Compound	Space group	Functional	Cell volume per atom [Å³ per atom]
NaScZrS4	P21/m	DFT (r2SCAN)	23